DFT results

free-standing (011) slab of polar orthorhombic (Pca21) Hf<sub>0.5</sub>Zr<sub>0.5</sub>O<sub>2</sub> with 8 cation layers, polar axis c, Hf and Zr in alternate planes, at -3% biaxial strain, with 1 × (OH⁻ added on the positive face and H⁺ added on the negative face) per 35 Å² cell by r²SCAN+rVV10 (remark: not checked against measurements) => separation of cation layers 1 and 2 (layer 1 at the face with positive polarization charge) 1.447 Å, separation of cation layers 2 and 3 (layer 1 at the face with positive polarization charge) 2.018 Å, separation of cation layers 3 and 4 (layer 1 at the face with positive polarization charge) 1.794 Å, separation of cation layers 4 and 5 (layer 1 at the face with positive polarization charge) 1.872 Å, separation of cation layers 5 and 6 (layer 1 at the face with positive polarization charge) 1.811 Å, separation of cation layers 6 and 7 (layer 1 at the face with positive polarization charge) 1.965 Å
free-standing (011) slab of polar orthorhombic (Pca21) HfO<sub>2</sub> with 8 cation layers, polar c axis, -3% in-plane biaxial strain, unpassivated by r²SCAN+rVV10 (remark: not checked against measurements; it may have no barrier to the lower form; only metastable) => separation of cation layers 1 and 2 (layer 1 at the face with positive polarization charge) 1.908 Å, separation of cation layers 2 and 3 (layer 1 at the face with positive polarization charge) 1.818 Å, separation of cation layers 3 and 4 (layer 1 at the face with positive polarization charge) 1.787 Å, separation of cation layers 4 and 5 (layer 1 at the face with positive polarization charge) 1.875 Å, separation of cation layers 5 and 6 (layer 1 at the face with positive polarization charge) 1.778 Å, separation of cation layers 6 and 7 (layer 1 at the face with positive polarization charge) 1.984 Å
m-ZrO<sub>2</sub> (110) slab in vacuum (P21/c, 8 cation layers), bare 1×2 slab by r²SCAN+rVV10 (remark: not checked against measurements) => interlayer spacing between cation layers 1 and 2 (numbered from the surface, averaged over both faces) 1.268 Å, interlayer spacing between cation layers 2 and 3 (numbered from the surface, averaged over both faces) 2.279 Å, interlayer spacing between cation layers 3 and 4 (numbered from the surface, averaged over both faces) 1.438 Å, interlayer spacing between cation layers 4 and 5 (numbered from the surface, averaged over both faces) 2.188 Å